Formula, Case, Functional, Remark, Result
"polar orthorhombic (Pca21) ZrO2 with Ce on 12.5% of the cation sites, with the dopants filling adjacent cation planes in turn, normal to the polar phase's c axis", "stress-free, Zr28Ce4O64 cell, lowest unconstrained path found for polarization reversal in 32 formula units", HSE06 on r2SCAN+rVV10 geometries, not checked against measurements; its saddle is one of uniform reversal, barrier height for polarization switching 17.3 meV per formula unit
"substrate-free ZrO₂ film with a thickness of 12 cation layers, cut parallel to the (001) plane of the polar Pca21 crystal", "polar axis c, with 2 H2O taken up on each face and 1 × (H⁺ taken off on the positive face and H⁺ added on the negative face) per 27 Å² cell", r2SCAN+rVV10, not checked against measurements, "deviation of the cation interplanar spacing d_1,2 from its bulk value (planes indexed from the surface with positive polarization charge) -0.2 %; deviation of the cation interplanar spacing d_2,3 from its bulk value (planes indexed from the surface with positive polarization charge) -0.5 %; deviation of the cation interplanar spacing d_3,4 from its bulk value (planes indexed from the surface with positive polarization charge) -0.1 %; deviation of the cation interplanar spacing d_4,5 from its bulk value (planes indexed from the surface with positive polarization charge) -0.2 %; deviation of the cation interplanar spacing d_5,6 from its bulk value (planes indexed from the surface with positive polarization charge) -0.1 %; deviation of the cation interplanar spacing d_6,7 from its bulk value (planes indexed from the surface with positive polarization charge) -0.1 %"